Computed values

We ran DFT (r2SCAN) on monoclinic Ca4O9Ta2 in #14 and found that its electron polaron mass is 3.1 m_e.

We ran r2SCAN+rVV10 and r2SCAN on triclinic F2NbS2 in #2 and found that its electron polaron mass is 4.3 m_e and its hole polaron mass is 11 m_e.

When Pr2SiO4(CN2) in P-1 is calculated with DFT (r2SCAN), the electron polaron mass is 3.4 m_e.

We ran r2SCAN+rVV10 and r2SCAN on NaSbF4 in P21/c and found that its electron polaron mass is 5.4 m_e.

We ran DFT (r2SCAN) on orthorhombic BaO5Y2Zn in #62 and found that its electron polaron mass is 2.4 m_e and its hole polaron mass is 2.9 m_e.

We ran DFT (r2SCAN) on hexagonal Br2H12Sr7 in #174 and found that its electron polaron mass is 8.6 m_e.

We ran r2SCAN+rVV10 and r2SCAN on BaAgBiSe3 in P21/m and found that its electron polaron mass is 0.47 m_e.

We ran DFT (r2SCAN) on monoclinic Ca2LiN3Si in #14 and found that its electron polaron mass is 3.6 m_e.

When rhombohedral Ge4SeSnTe4 in #160 is calculated with r2SCAN+rVV10 and r2SCAN, the electron polaron mass is 0.20 m_e.

When beta-BiNbO4 is calculated with DFT (r2SCAN), the electron polaron mass is 3.0 m_e.

When orthorhombic CuK2NbSe4 in #70 is calculated with r2SCAN+rVV10 and r2SCAN, the electron polaron mass is 3.4 m_e.

We ran DFT (r2SCAN) on monoclinic Al10O19Si2 in #6 and found that its electron polaron mass is 1.1 m_e.

We ran DFT (r2SCAN) on monoclinic AsBe2Ge2P3 in #5 and found that its electron polaron mass is 0.42 m_e and its hole polaron mass is 0.36 m_e.

We ran DFT (r2SCAN) on monoclinic Bi4O11V2 in #8 and found that its electron polaron mass is 14 m_e.

We ran DFT (r2SCAN) on YRhTeO6 in P-31c and found that its electron polaron mass is 18 m_e.

When orthorhombic HgO is calculated with r2SCAN+rVV10 and r2SCAN, the electron polaron mass is 1.9 m_e and the hole polaron mass is 2.1 m_e.